Calculated properties

1. orthorhombic TaTiNb₄Mo₆ [No. 65], m/n superlattice, m = 2, n = 2: PBEsol formation energy -0.13 eV per atom
2. orthorhombic VNi₃ [No. 59]: TM (remark: doubtful: it includes the strain energy of another functional's geometry) formation energy -0.24 eV per atom
3. tetragonal ordered KZn₀.₅Cd₀.₅F₃ [No. 123], m/n superlattice, m = 2, n = 2: SevenNet-0 (machine-learned potential) formation energy -2.47 eV per atom
4. trigonal Ca₂Ni₃CuGe₂ [No. 156]: r2SCAN formation energy -0.41 eV per atom
5. orthorhombic PrNi₂In [No. 51]: MS-PBEl (remark: doubtful: it includes the strain energy of another functional's geometry) formation energy -0.45 eV per atom
6. tetragonal PdPtSi [No. 129], m/n superlattice, m = 1, n = 1: PBEsol formation energy -0.72 eV per atom
7. triclinic ordered In₀.₂₅Al₀.₅Ga₀.₂₅P₀.₅Sb₀.₅ [No. 1]: HSE06 formation energy -0.38 eV per atom
8. Y2CSe [R3m]: r2SCAN formation energy -1.39 eV per atom
9. BaSr2SnO [P4/mmm]: WC (remark: doubtful: it includes the strain energy of another functional's geometry) formation energy -1.51 eV per atom
10. HfZrGe4 [C2/m], 2 + 2 superlattice: PBEsol formation energy -0.64 eV per atom
11. monoclinic ordered Si₀.₅Ge₀.₅SSe [No. 12], m/n superlattice, m = 1, n = 1: rev-vdW-DF2 formation energy -0.41 eV per atom
12. tetragonal Rh₆IrPt [No. 129], m/n superlattice, m = 2, n = 2: r2SCAN formation energy -0.02 eV per atom
13. tetragonal HfBi₂ [No. 129]: vdW-DF-cx (remark: doubtful: it includes the strain energy of another functional's geometry) formation energy -0.09 eV per atom
14. hexagonal VCoSi [No. 194]: PBEsol formation energy -0.57 eV per atom
15. rhombohedral MgZr₂ [No. 166]: LAK (remark: doubtful: it includes the strain energy of another functional's geometry) formation energy 0.04 eV per atom
16. rhombohedral Y₁₀CP [No. 166], m/n superlattice, m = 1, n = 1: N12 (remark: doubtful: it includes the strain energy of another functional's geometry) formation energy -0.25 eV per atom